Computed values

Formula, Symmetry, Method, net magnetization [Bohr magnetons per atom]
barium manganese carbonate, "R-3, #148", r²SCAN+U, 0.00
KMnWF6, R3, r²SCAN+U, 0.22
sulfur monobromide, "Aea2, #41", rev-vdW-DF2, 0.00
Li2Ti3Ag5, "P4/nmm, #129", GGA-PBEsol, 0.00
Li3(BF4)F2, "C2, #5", HSE, 0.00
Cs12Ag2S5, "P-1, #2", GGA-PBE, 0.00
Mn5Be2P, "I4/mcm, #140", r²SCAN, 1.12
molybdenum(IV) fluoride, "Im-3m, #229", r²SCAN+U, 0.00
KAg2TaS4, I-42m, r²SCAN+rVV10, 0.00
AgPtO3, Cc, r²SCAN, 0.20
Na3VO4·3H2O, "R3, #146", r²SCAN+U+rVV10, 0.00
Na2MgSnSe4, "P2/c, #13", r²SCAN+rVV10, 0.00